| Formula | Case | Theory | Remark | Result |
|---|---|---|---|---|
| conversion of (acac)Al(N(CH$_3$)$_2$)2* to (acac)Al(N(CH$_3$)$_2$)* plus N(CH$_3$)$_2$* on Al$_3$Sc(111) terminated by both Al and Sc atoms | acac: acetylacetonate | RPBE//rev-vdW-DF2 | this method puts whole depositions too far uphill | reaction energy (each species adsorbed separately) -0.59 eV |
| reaction Ru(C6H6)(chd)* → Ru(cyclo[CCHCHCHCHCH])(chd)* + H* on Ru(0001) | chd: 1,3-cyclohexadiene | optB88-vdW//rev-vdW-DF2 | this method puts whole depositions too far uphill | reaction energy (each species adsorbed separately) -2.43 eV |
| surface reaction CH$_3$OH(ads) → CH$_3$O(ads) + H(ads) on Cp-covered Mo(110) (2.3 Cp nm⁻²) | cell cross-section 1.75 nm^2 | RPBE//rev-vdW-DF2 | not checked against measurements | reaction energy (each species adsorbed separately) -1.26 eV |
| 2×1-reconstructed Si(100) with both atoms of each dimer terminated by one H apiece | reaction Si-H* + MoO2Cl2 → Si-Cl* + MoHO2Cl, simulation cell cross-section 1.18 nm² | optB88-vdW//r2SCAN+rVV10 | not checked against measurements | reaction energy (from the separated reactants to the adsorbed products) -0.03 eV; reaction energy (from the separated reactants to the separated products) 0.49 eV; desorption energy of the gaseous product 0.52 eV |
| the reaction HCN* → CN* + H* on N/Ti-terminated TiN(100) | - | RPBE//rev-vdW-DF2 | not checked against measurements | reaction energy (each species adsorbed separately) -0.08 eV |
| clean Cu(111) | reaction HfCp(NMe2)3 → Hf(C5H5)(NMe2)2* + NMe2* (HfCp(NMe2)3 = (cyclopentadienyl)tris(dimethylamido)hafnium) at a full inhibitor layer of CF3COOH (bound by CF3COOH → C2O2F3* + ½ H2; 6.1 per nm²), less one molecule per cell,, simulation cell cross-section 1.48 nm² | rev-vdW-DF2//r2SCAN+rVV10 | not checked against measurements; a surface atom is drawn up, over an unknown barrier; the inhibitors move aside, over an unknown barrier | reaction energy (from the separated reactants to the adsorbed products) -0.04 eV |
| hydroxylated m-ZrO$_2$($\bar{1}$11) with 4.5 bridging OH/nm² | reaction O-H* + Hf(NMe2)4 → O-Hf(NMe2)3* + HNMe2 (Hf(NMe2)4 = tetrakis(dimethylamido)hafnium) at a full inhibitor layer of butanal (bound by butanal + H* → C4H9O*; 3.0 per nm²), less one molecule per cell,, simulation cell cross-section 1.33 nm² | optB88-vdW//r2SCAN+rVV10 | not checked against measurements; the separated products may be too high | reaction energy (from the separated reactants to the separated products) -2.24 eV |
| surface step CH$_2$CHCHCH* + O* → CH$_2$CHCHC* + OH* on the (111) face of rhodium | - | optB88-vdW//rev-vdW-DF2 | not checked against measurements | reaction energy (each species adsorbed separately) 0.17 eV |
| methylated amorphous SiO2 (a model of SiOCH), with 2.8 Si-CH3 and 1.4 OH per nm², carrying the product of C-H* + RuO4 → C-(RuO4·H)* | reaction RuO2(OH)(μ-O)* + H2 → RuHO2(μ-O)* + H2O, simulation cell cross-section 1.45 nm² | optB88-vdW//r2SCAN+rVV10 | not checked against measurements; one patch of a glass that a learned potential made; the gaseous product is hardly bound there; the slab may have a lower form | reaction energy (from the separated reactants to the adsorbed products) 0.36 eV |
| amorphous HfO2 with 6.7 OH per nm² | reaction PH2(tBu) → C4H10P* + H* (by P-H scission, with the H going to the surface's O; PH2(tBu) = (tert-butyl)phosphine), 1.19 nm² cell | rev-vdW-DF2//r2SCAN+rVV10 | not checked against measurements; one patch of a glass that a learned potential made; other bonds change too | reaction energy (from the separated reactants to the adsorbed products, with the surface annealed) -0.03 eV |
| Langmuir–Hinshelwood step AlF(a) + H(a) → Al(a) + HF(a) on the (111) face of Ir | - | optB88-vdW//rev-vdW-DF2 | this method puts whole depositions too far uphill | reaction energy (each species adsorbed separately) 2.47 eV |
| CH$_2$NCH$_2$(ads) → CH$_2$N(ads) + CH$_2$(ads) on PtSi(011) with Si termination, axes b < a < c | - | rev-vdW-DF2 | not checked against measurements | reaction energy (each species adsorbed separately) 0.06 eV |
| Langmuir–Hinshelwood reaction of Ta(CH$_3$)$_2$* with H* yielding Ta(CH$_3$)* and CH$_4$* on N-terminated epsilon-TaN(10$\bar{1}$1) | - | optB88-vdW//rev-vdW-DF2 | this method puts whole depositions too far uphill | reaction energy (each species adsorbed separately) 0.94 eV |
| reaction SiBr* + H* → HBr* + Si* on Si-terminated C54-TiSi2(111) | - | RPBE//rev-vdW-DF2 | not checked against measurements; the surface itself rearranges | reaction energy (each species adsorbed separately) 0.92 eV |
| bare Co(0001) | reaction Ru(tmm)(CO)3 → Ru(tmm)(CO)2* + CO* (Ru(tmm)(CO)3 = tricarbonyl(trimethylenemethane)ruthenium), 0.84 nm² cell | optB88-vdW//r2SCAN+rVV10 | not checked against measurements | reaction energy (from the separated reactants to the adsorbed products) -2.80 eV |
| clean W(110) | reaction MoO2Cl2 → MoO2Cl* + Cl* at a full inhibitor layer of butylphosphonic acid (bound by BuPO3H2 → PC4H10O3* + ½ H2; 5.4 per nm²), less one molecule per cell,, simulation cell cross-section 1.48 nm² | rev-vdW-DF2//r2SCAN+rVV10 | not checked against measurements; other bonds change too; the inhibitors move aside, over an unknown barrier; the reference layer relaxed to a lower form | reaction energy (from the separated reactants to the adsorbed products) -2.13 eV |